Simulation summary

[r2SCAN ΔSCF] a-InGaO (In:Ga = 1:2), O atom (neighbours In at 2.05 Å (which has 6 O), In at 2.19 Å (5 O), In at 2.21 Å (6 O); 3.93 Å from the defect) at an O vacancy holding one H (charge -1; as H on metal; the missing O was bonded to 1 In and 2 Ga; nearest metals Ga at 1.7 Å, Ga at 1.9 Å, In at 2.2 Å, In at 3.2 Å and Ga at 3.5 Å) (remark: not checked against measurements; a learned potential made the glass; the structure isn't a minimum in HSE06; metals trap two of the electrons, and in HSE06 such forms are almost never as stable as charge +1; without the cell's charged background, about 0.2 eV higher per unit of positive charge): core-electron binding energy shift ΔCEBE of O 1s from the O mean in the defect-free film = -1.09 eV
[PBEsol] α-Al2O3 in R-3c, Cr at the Al position (Cr_Al), charge -1, 4 unpaired electrons (remark: sensitive to a small gap between the defect's levels): on-site spring constant k_min of chromium in the most compliant direction = 13.8 eV/Å², on-site force constant of Cr along the intermediate principal axis = 18.9 eV/Å², on-site spring constant k_max of chromium in the direction of greatest stiffness = 20.4 eV/Å²